First-principles data

When InGaS2 (P-3m1) is calculated with PBE+D3(BJ), the density is 4.334 g/cm³, the mean distance to the nearest neighbour is 2.442 Å, the lattice constant a is 3.723 Å, the lattice constant c is 31.74 Å and the mean distance from the S site to its 3 nearest neighbours is 2.442 Å.
When 3C-germanium carbide (uniaxial strain ∥ [111]: +3.6%, transverse dimensions constant) is calculated with GGA-PBE, the mean distance to the nearest neighbour is 2.007 Å, the shortest distance from C to its first shell of neighbours is 2.007 Å and the longest distance from C to its first shell of neighbours is 2.054 Å.
When rhombohedral TiMo (R-3m, #166) is calculated with PET-MAD-S 1.6 (machine-learned potential) (remark: doubtful: it relaxed to a cell whose proportions differ from the given one's by over 8%), the volume is 16.3 Å³/atom.
When tetragonal Ba3ZrHf2O9 (P4/mmm, #123) (-3% strain applied along the [001] axis) is calculated with revPBE, the computed smallest direct gap is 3.413 eV.
We ran PBE+D3(BJ) on HfPtS4 (P2/m) (+0.8% biaxial strain in the (001) plane) and found that its hole mass (harmonic mean over directions) is 0.583 m_e, its energy relative to the unstrained cell is 0.863 meV/atom and its mean in-plane stress, positive in tension is 0.861 GPa.
When rhombohedral Ge2SiC (R3m, #160) is calculated with r2SCAN+rVV10, the volume is 19.7 Å³/atom.
When MoN (P63/mmc) (+1.6% biaxial strain in the (0001) plane, other dimensions held) is calculated with r²SCAN, the density of states within about 0.2 eV of the Fermi level is 0.382 states/eV per atom, the energy relative to the unstrained cell is 12.97 meV/atom and the mean in-plane stress, positive in tension is 12.52 GPa.
We ran WC on monoclinic In3AlSb2As2 (C2, #5) ((100) plane strained biaxially by +1.6%, remaining dimensions unchanged) and found that its computed band gap is 0.00 eV.